When Al5PtNi2 [I4/mmm] is calculated with DFT (PBEsol), the B$_{0}$ is 155 GPa. When La$_{4}$Au$_{3}$Ag intermetallic [Pmm2] is calculated with r2SCAN meta-GGA, the B$_{0}$ is 65 GPa. When In2PAs [P3m1] is calculated with DFT (PBEsol), the B$_{0}$ is 60 GPa. We ran PET-OMAD-S (machine-learned potential) on GaAl$_{7}$P$_{2}$As$_{6}$ [Pm] and found that its B$_{0}$ is 70 GPa. We ran DFT (PBEsol) on ZrMo$_{3}$ intermetallic [Fm$\bar{3}$m] and found that its B$_{0}$ is 220 GPa.